splitting of Si(CH3)(OH)2–OSiH3 (a cluster mimicking low-k organosilica) at the Si–O bond by H3PO4 under aqueous conditions, 6 further explicit waters, etchant at 1 mol/L, associative path
functional: ωB97M-V/C-PCM//B3LYP-D4
remark: this method missed its lab check
reactant-complex free energy at 25 °C, referenced to the free reactants: 14.4 kJ/mol
Gibbs energy change at 25 °C on going from the separated reactants to transition state 1 (Si-O formation accompanied by 2 H transfers): 76.2 kJ/mol
ΔG_TS2 relative to the free reactants (Si-O breaking, T = 25 °C): 73.9 kJ/mol
G_rel of the product complex (25 °C, reference: infinitely separated reactants): 31.5 kJ/mol

bare β-Si3N4(10-10), Zn atom (in C2H5Zn; bonded to C, and to 2 N of the surface) of reacted ZnEt2 (split into C2H5Zn (on N) and C2H5 (on Si)), coverage 0.76 per nm²
functional: PBEsol ΔSCF on r²SCAN+rVV10 geometries
remark: its lab check passed, but had no case like this; its calibration, in a metal, may not carry over; other products may be lower
Zn 2p3/2 binding energy (referenced to the vacuum level of the adsorbate-free surface, calibrated to one measured line): 1027.11 eV

6-cation-layer unsupported (101) slab of anatase TiO2 (space group I41/amd), 2×1 cell, bare, doped with 2 Sc for Ti and 1 O vacancy per 39 Å² cell, dopants in the outermost cation layer
functional: LDA on r²SCAN+rVV10 geometries
remark: the same calculation in r2SCAN+rVV10 missed its lab check
E_seg, energy with the dopants at the segregated site minus that with them at the film center: -0.200 eV per Sc

reaction AlCpI2* → AlI2* + (Cp)* on Al-terminated NiAl(100)
functional: harmonic transition-state theory on r²SCAN+rVV10//rev-vdW-DF2
remark: the same calculation in rev-vdW-DF2 missed its lab check on barriers; an adsorbate's ring lies on the surface, and has nearly left its metal
log10(k1/s⁻¹), forward step, T = 200 °C: 13.0
log10(k1/s⁻¹), forward step, T = 300 °C: 13.1
log10(k1/s⁻¹), forward step, T = 400 °C: 13.1

the gas-phase protolysis TiBr4 + PH3 → Ti(PH2)Br3 + HBr
functional: ωB97M-V//ωB97X-D3(BJ)
remark: this method missed its lab check on transition metals' reaction enthalpies
molar reaction enthalpy ΔrH at T = 298 K: 112.7 kJ/mol
ΔG_rxn (100 °C, 1 bar): 104.3 kJ/mol
ΔG_rxn (200 °C, 1 bar): 101.6 kJ/mol
ΔG_rxn (300 °C, 1 bar): 98.8 kJ/mol
ΔG_rxn (400 °C, 1 bar): 95.8 kJ/mol

(110) facet of MgF2, reaction Mg(OiPr)* + F* + iPrOH(g) → Mg(OiPr)2* + HF(g) at a top Mg atom (originally bonded to 5 F), 1.58 nm² cell
functional: HSE06-D3(BJ)//r²SCAN+rVV10
remark: not checked against measurements; a state may be metastable
reaction energy of the ligand uptake step: 1.14 eV

uncovered (111) face of CoSi2 with a terminal silicon–cobalt–silicon trilayer, O atom (in Cl2OW; bonded to W, and to Si and Co of the surface) of reacted WOCl4 (split into Cl2OW (on Co and Si), Cl (on Si) and Cl (on Co and Si)), coverage 0.91 per nm²
functional: r²SCAN ΔSCF on r²SCAN+rVV10 geometries
remark: its lab check passed, but had no case like this; other products may be lower
EB(O 1s) (EF = 0, calibrated to one experimental line): 530.78 eV

O-vacancy defect near the interface between SiO2 and Ge(001), 0.5 Å into the amorphous SiO2 from interface 1, total charge 0, reaction: Si-Ge + H2O → Si-OH + H-Ge
functional: RPBE
remark: one path at one site in one model; may include a change elsewhere in the stack; more than one step, with one saddle converged; not checked against measurements
energy of the transition state with respect to the neutral site plus free H2O: 1.54 eV

In-Ga-O in the amorphous phase (In:Ga at. ratio 3:1), In atom (with a share of the trapped electrons; neighbours O at 2.14, 2.19, 2.22 and 2.32 Å; nearest metal In at 2.96 Å; 2.68 Å from the defect) at interstitial H (charge -1; as a hydroxyl; nearest metals Ga at 2.4 Å, In at 2.6 Å, In at 2.7 Å, In at 2.8 Å and In at 2.9 Å)
functional: HSE06 ΔSCF on r²SCAN geometries
remark: not checked against measurements; a learned potential made the glass; metals trap two of the electrons, and in HSE06 such forms are almost never as stable as charge +1; includes a lasting rearrangement of the glass; without the cell's charged background, about 0.2 eV higher per unit of positive charge
XPS chemical shift ΔEb of the In 3d level relative to its mean in the defect-free film: -0.31 eV

T-phase (P42/nmc) ZrO2 (001) film with 6 layers of metal ions and vacuum on both sides, indexed on a 3.6 × 3.6 × 5.2 Å cell, with 2 HF taken up on each face per 26 Å² cell
functional: HSE06 on r²SCAN+rVV10 geometries
remark: not checked against measurements; the bare film is only metastable; it may have no barrier to the lower form; sensitive to the arrangement of H; only metastable
ionisation energy change ΔIE from the bare film (bulk band-edge reference, two-face average): -0.02 eV

AlNTi2 (space group P6_3/mmc), Pt diffusion via vacancies, on Al's site, paired with a vacancy of Al
functional: r²SCAN
remark: this method missed its lab check; diffusion in real samples may be far faster
activation energy for diffusion including the vacancy formation energy relative to bulk aluminum: 4.07 eV

reaction HF* → F* + H* on Al-terminated RuAl(100) precovered with 14.9 F per nm², 1.07 nm² cell
functional: rev-vdW-DF2
remark: the surface itself rearranges; the layer rearranges into a higher form than its reference, and a lower one may exist
length of the breaking F-H bond in the transition state: 1.05 Å
transition-state imaginary-mode wavenumber with immobile slab atoms, sign dropped: 286 1/cm
net adsorbate charge at the transition state from Bader analysis: -0.28 e
ZPVE correction to the forward barrier height: -0.08 eV